Calculations on hcp hafnium metal (uniaxial strain ε = -1% along [11-20]) with r2SCAN meta-GGA yield an a-axis length of 3.193 Å, a c of 5.045 Å, a ρ_calc of 13.40 g/cm3, an avg. NN distance r_NN of 3.116 Å, a minimum distance from Hf to its nearest neighbors of 3.116 Å and a d_max from Hf to its first coordination shell of 3.193 Å. As measured, unstrained Hf (hcp, P63/mmc) has a = 3.195, c = 5.055 Å and a density of 13.3 g/cm³ (298 K).
With DFT (PBEsol), we obtain for a 2D sheet of HfZrS4 an a-axis length of 3.613 Å, a lattice constant b of 12.51 Å, an avg. NN distance r_NN of 2.532 Å and a vertical distance between the top and bottom atoms of 2.913 Å.
With DFT (PBEsol), we obtain for GaVS4 (Cmcm) (+1.6% biaxial strain in the (001) plane) an a-axis length of 6.939 Å, a lattice constant b of 10.17 Å, a c of 7.047 Å, a ρ_calc of 3.323 g/cm3, an avg. NN distance r_NN of 2.185 Å and a minimum distance from V to its nearest neighbors of 2.070 Å.
With DFT (PBE), we obtain for monoclinic Mg5Se2Te3 (C2/m) an a-axis length of 12.91 Å, a lattice constant b of 5.809 Å, a c of 9.148 Å, a ρ_calc of 4.516 g/cm3, an avg. NN distance r_NN of 2.798 Å and a conventional unit-cell parameter β of 134.8 deg.
Calculations on monoclinic InCrBr3 (P2_1/c) with rev-vdW-DF2 yield an a-axis length of 4.123 Å, a lattice constant b of 14.79 Å, a c of 9.286 Å, a ρ_calc of 4.781 g/cm3, an avg. NN distance r_NN of 2.661 Å and a conventional unit-cell parameter β of 94.28 deg.
Calculations on trigonal Sn2GeSe6 (P-31m) with r2SCAN+D3(BJ) yield an a-axis length of 6.497 Å, a c of 6.217 Å, a ρ_calc of 5.728 g/cm3, an avg. NN distance r_NN of 2.607 Å, a minimum distance from Sn to its nearest neighbors of 2.701 Å and a d_max from Sn to its first coordination shell of 2.701 Å.
Calculations on monoclinic As2SeTe2 (C2/m) with PBE+D3(BJ) yield an a-axis length of 14.35 Å, a lattice constant b of 3.944 Å, a c of 9.067 Å, a ρ_calc of 6.297 g/cm3, an avg. NN distance r_NN of 2.622 Å and a conventional unit-cell parameter β of 95.75 deg.
With DFT-LDA, we obtain for B20 MnSi (P213) (-0.8% uniaxial strain along [111]) an a-axis length of 4.428 Å, a ρ_calc of 6.353 g/cm3, an avg. NN distance r_NN of 2.241 Å, a minimum distance from Mn to its nearest neighbors of 2.231 Å, a d_max from Mn to its first coordination shell of 2.729 Å and an average Poisson strain of 0.168 %. When unstrained MnSi (cubic, P213) is measured, a = 4.56 Å and the density is 5.9 g/cm³.